SnTl4Te3 in #140 / r2SCAN+rVV10 / bandgap pressure coefficient αP -61.3 meV/GPa / calculated V(dE_g/dV) 2.06 eV / calculated aV (lowest direct gap) 2.06 eV / B 33.6 GPa
C6H4N10S2Zn in C2/c / r2SCAN+rVV10 / bandgap pressure coefficient αP 65.2 meV/GPa / calculated V(dE_g/dV) -0.77 eV / calculated aV (lowest direct gap) -0.30 eV / B 11.8 GPa
Cd2HgS3 in #9 / r2SCAN+rVV10 / bandgap pressure coefficient αP 30.4 meV/GPa / calculated V(dE_g/dV) -1.91 eV / calculated aV (lowest direct gap) -1.91 eV / B 62.7 GPa
Mg3PN in #62 / r2SCAN / bandgap pressure coefficient αP -2.8 meV/GPa / calculated V(dE_g/dV) 0.27 eV / calculated aV (lowest direct gap) 0.27 eV / B 95.8 GPa
Ca3CoC3N3 in #176 / r2SCAN / bandgap pressure coefficient αP 0.3 meV/GPa / calculated V(dE_g/dV) -0.02 eV / calculated aV (lowest direct gap) -1.58 eV / B 76.1 GPa
VOF in #40 / r2SCAN+U / bandgap pressure coefficient αP -8.0 meV/GPa / calculated V(dE_g/dV) 1.32 eV / calculated aV (lowest direct gap) 1.32 eV / fractional change in magnetic moment per fractional change in volume 0.15 / B 166 GPa
Cu2BiO4 in #88 / r2SCAN / bandgap pressure coefficient αP -11.5 meV/GPa / calculated V(dE_g/dV) 1.75 eV / calculated aV (lowest direct gap) 1.72 eV / fractional change in magnetic moment per fractional change in volume 0.01 / B 152 GPa
In2Mg2SeS4 in #164 / r2SCAN+rVV10 / bandgap pressure coefficient αP 52.5 meV/GPa / calculated V(dE_g/dV) -2.15 eV / calculated aV (lowest direct gap) -2.15 eV / B 40.9 GPa
Ti2CrAg2S6 in #12 / r2SCAN / bandgap pressure coefficient αP -97.3 meV/GPa / calculated V(dE_g/dV) 1.99 eV / calculated aV (lowest direct gap) 2.17 eV / fractional change in magnetic moment per fractional change in volume 0.11 / B 20.4 GPa
AuAgF4 in #15 / r2SCAN+rVV10 / bandgap pressure coefficient αP -47.6 meV/GPa / calculated V(dE_g/dV) 1.85 eV / calculated aV (lowest direct gap) 1.77 eV / B 38.9 GPa
NbCr2Sr3O9 in #164 / r2SCAN+U / bandgap pressure coefficient αP -0.5 meV/GPa / calculated V(dE_g/dV) 0.08 eV / calculated aV (lowest direct gap) -0.16 eV / fractional change in magnetic moment per fractional change in volume 0.47 / B 183 GPa
Na3SmMn3O15As3 in #176 / r2SCAN+U (remark: 4f levels left out; 4f moments left out) / bandgap pressure coefficient αP 2.3 meV/GPa / calculated V(dE_g/dV) -0.19 eV / calculated aV (lowest direct gap) 0.11 eV / fractional change in magnetic moment per fractional change in volume 0.12 / B 84.2 GPa